{"formula": "gas-phase reaction Zn(C2H5)Br → ZnBr + C2H5", "xc": "a collision-limit estimate on ωB97M-V//PBE0-D3(BJ) with Lindemann falloff", "remark": "not checked against measurements", "log10 of an upper bound on the rate constant in s⁻¹ (300 °C, in 100 Pa of N2)": -7.9}
{"formula": "the reaction SiCH3* → CH3* + Si* on W(110)", "xc": "rev-vdW-DF2", "C-Si distance in the transition state (breaking bond) [Å]": 2.31, "magnitude of the transition state's imaginary frequency (rigid slab) [cm-1]": 164, "net Bader charge on the adsorbate in the transition state [e]": -0.44, "zero-point correction to the forward barrier [eV]": -0.07}
{"formula": "otherwise H-terminated Si(110)", "case": "band of the Si-H stretch of SiH bonded to two Cl and Si (one mode per cell) at the reacting site after the step SiH2Cl2(g) → SiHCl2* + H* (at two bonded surface atoms (bare Si and bare Si)), 1.3 nm² per periodic cell", "xc": "rev-vdW-DF2", "remark": "the product may have lower forms", "mean length of the stretching bonds [Å]": 1.487}
{"formula": "tetragonal WSi2", "sg": "I4/mmm", "xc": "r2SCAN + spin-orbit coupling", "remark": "not checked against measurements", "ballistic conductance per area (across the (001) plane) [×10¹⁵ S/m²]": 0.133, "ballistic conductance per area (across the (100) plane) [×10¹⁵ S/m²]": 0.125, "ballistic conductance per area (across the (110) plane) [×10¹⁵ S/m²]": 0.127, "ballistic conductance per area (across the (101) plane) [×10¹⁵ S/m²]": 0.141, "ballistic conductance per area (across the (111) plane) [×10¹⁵ S/m²]": 0.135, "ballistic conductance per area (mean over all planes) [×10¹⁵ S/m²]": 0.142}
{"formula": "originally bare TiN(100) in which 1.4 N per nm² were replaced by 2 O apiece", "case": "reaction N(surface) + 2 H2O(g) → 2 O(surface) + NH3(g) + 1/2 H2(g), 0.71 nm² slab cell", "xc": "rev-vdW-DF2//r2SCAN+rVV10", "remark": "not checked against measurements; a rebuilt layer, which a real surface needn't reach", "mean reaction energy (from zero up to this coverage) [eV]": -1.35}
{"formula": "H atom transfer from adsorbed CH3CH(CH3)CH(CH3)CH3 to the Al-terminated RuAl(100) surface, leaving CH3CH(CH3)C(CH3)CH3*", "xc": "rev-vdW-DF2", "remark": "not checked against measurements", "reaction energy (each species adsorbed separately) [eV]": 0.32}
{"formula": "uncovered (0001) face of ruthenium", "case": "C atom (bonded to O and W, and to 2 Ru of the surface) of intact adsorbed W(CO)6, surface coverage 0.99 nm⁻²", "xc": "r2SCAN+rVV10", "remark": "at best metastable, as a reacted form is lower", "bond length C-O [Å]": 1.21, "bond length C-W [Å]": 2.14, "shortest bond length C-Ru (to the surface) [Å]": 1.99, "longest bond length C-Ru (to the surface) [Å]": 2.60, "height above the adsorbate-free surface's top heavy atom [Å]": 1.8}
{"formula": "AlI on Al-terminated Al3Ti(110)", "xc": "optB88-vdW//rev-vdW-DF2", "remark": "the same calculation in rev-vdW-DF2 missed its lab check", "adsorption energy (negative if bound) [eV]": -2.11, "formation energy (against Al(s), HI(g) and H2(g)) [eV]": -1.79}
{"formula": "amorphous Ta2O5 with 4.7 OH per nm²", "case": "(benzene)(1,3-cyclohexadiene)ruthenium adsorbed, 1.27 nm² cell", "xc": "HSE06-D3(BJ)//r2SCAN+rVV10", "remark": "not checked against measurements; one patch of a glass that a learned potential made; the slab has a lower form", "molecular adsorption energy (negative if bound) [eV]": -1.49}
{"formula": "an isolated pair of neutral Cl atoms", "case": "lowest electronic state found, relative to the separate atoms", "xc": "scalar-relativistic PBE0", "remark": "not checked against measurements", "interaction energy (1.6 Å apart) [eV]": 0.413, "interaction energy (1.8 Å apart) [eV]": -2.111, "interaction energy (2 Å apart) [eV]": -2.578}
{"formula": "h-boron nitride", "sg": "P63/mmc", "case": "P at an interstitial site (P(i))", "xc": "HSE06", "distance from the P atom to its nearest neighbour, N (charge +3) [Å]": 1.81, "distance from the P atom to its nearest neighbour, N (charge +2) [Å]": 1.84, "distance from the P atom to its nearest neighbour, N (charge +1) [Å]": 1.86, "distance from the P atom to its nearest neighbour, N (charge 0) [Å]": 1.87, "distance from the P atom to its nearest neighbour, N (charge -1) [Å]": 1.88, "distance from the P atom to its nearest neighbour, B (charge -2) [Å]": 1.96}
{"formula": "gaseous GaCl(NEt2)", "case": "name: chloro(diethylamido)gallium", "xc": "r2SCAN-D4//ωB97X-D3(BJ)", "remark": "not checked against measurements; the ion is at best metastable", "adiabatic ionization energy [eV]": 6.75}